Calculated properties

* monoclinic BiYK2SeS3 in Pm, #6: HSE06 electron effective mass 0.40 m_0
* InAlMo2O8 in P-3m1: vdW-DF2 (remark: doubtful) electron effective mass 2.57 m_0
* orthorhombic ZnSiPSb in I2_12_12_1, #24: LDA electron effective mass 0.16 m_0
* orthorhombic PbSn2SiO8 in Cmmm, #65: r2SCAN electron effective mass 0.20 m_0
* LuSbCl6 in C2: PBEsol+D3(BJ) (remark: doubtful) electron effective mass 2.55 m_0
* tetragonal SnCd2GeN4 in I-4, #82: AK13 electron effective mass 0.12 m_0
* PbB2S3F2 in P31m: rVV10 electron effective mass 1.04 m_0
* rhombohedral Zn2CdBeTe4 in R3m, #160: MS-PBEl (remark: doubtful: the cell isn't fully relaxed) electron effective mass 0.12 m_0